First-principles data

A two-dimensional crystal of nickel selenide (NiSe) (+2% biaxial strain in its plane) was studied in GGA-PBEsol, where its mean distance to the nearest neighbour equals 2.311 Å, its height between the outermost atoms equals 2.523 Å, its shortest distance from Ni to its first shell of neighbours equals 2.311 Å and its longest distance from Ni to its first shell of neighbours equals 2.738 Å.

Within GGA-PBEsol, a two-dimensional crystal of tin selenide (SnSe) is found to have a mean distance to the nearest neighbour of 2.685 Å, a height between the outermost atoms of 2.709 Å, a lattice constant a of 4.230 Å, a lattice constant b of 4.237 Å and a mean distance from the Sn site to its 5 nearest neighbours of 2.932 Å.

tetragonal ordered Ba0.5Sr0.5HfO3 [No. 123] (+2.25% shear strain between [001] and [110]) was studied in r²SCAN, where its mean distance to the nearest neighbour equals 2.226 Å, its shortest distance from O to its first shell of neighbours equals 2.040 Å and its longest distance from O to its first shell of neighbours equals 2.095 Å.

A two-dimensional crystal of ordered AlSe0.5S0.5 (on the lattice of Ga2SeS) was studied in GGA-PBEsol, where its mean distance to the nearest neighbour equals 2.394 Å, its height between the outermost atoms equals 4.802 Å and its mean distance from the Al site to its 4 nearest neighbours equals 2.441 Å.